Simulation summary

compound; method; remark; ΔE_seg (reference: same defect in bulk NiAl, negative = segregation favored) [eV]
diffusion of the interstitial H along the Σ3 (112)[1-10] symmetric tilt grain boundary in CsCl-type NiAl; RPBE; not checked against measurements; -0.33